Computed values

Crystal, Symmetry, System, Method, Remark, "Shortest F–Sn bond length, q = +2 [angstrom]", "Shortest F–Zn bond length, q = +1 [angstrom]"
ordered inverse spinel dizinc stannate, No. 91, F interstitial, r²SCAN, the guest may have taken a host atom's site, 2.14, 2.12